DFT results

Crystal; Case; Functional; Remark; Result
hydroxylated α-cristobalite SiO2(101) (single silanols, 4.9 OH/nm²); "band of the Si-O stretch of OH bonded to Si (mixed with the bend of OH bonded to Si; motion of the slab's own bonds; the higher in wavenumber of 2 such; one mode per cell) at the reacting site after the step O-Hf(C5H5)(NMe2)2* → O-HfH(C5H5)(NMe2)* + MeN=CH2 (earlier: HfCp(NMe2)3 binds at O-H and loses NMe2 as HNMe2), 1.6 nm² cell"; PBEsol; "such values missed their lab check in r2SCAN+rVV10; the product may have lower forms"; harmonic wavenumber 975 cm-1
otherwise hydrogen-terminated Si(110) surface; band of the Si-H stretch of SiH bonded to three Si (4 modes per cell) beside the reacting site before the step GeCl4(g) → GeCl3* + Cl* (at two bonded surface atoms (bare Si and bare Si)), 1.3 nm² cell; r²SCAN+rVV10; -; "harmonic wavenumber (intensity-weighted mean) 2141 cm-1; anharmonic wavenumber (Morse estimate) 2060 cm-1; harmonic wavenumber with D in place of H 1539 cm-1"